DFT results

rhombohedral Li$_6$CSe (R$\bar{3}$m, No. 166) / AM05 / lowest optical phonon at the zone centre (negative if imaginary): 64.64 cm⁻¹
tetragonal strontium titanate (P4mm, No. 99) / DFT (PBEsol) / lowest optical phonon at the zone centre (negative if imaginary): -44.39 cm⁻¹
wurtzite magnesium telluride, -3.6% (0001) biaxial strain / DFT (PBEsol) / lowest optical phonon at the zone centre (negative if imaginary): 31.00 cm⁻¹ / mean electronic relative permittivity: 5.648
tetragonal Sn$_4$HgS$_5$ (I4/mmm, No. 139) / SevenNet-l3i5 (machine-learned potential) / lowest optical phonon at the zone centre (negative if imaginary): -87.01 cm⁻¹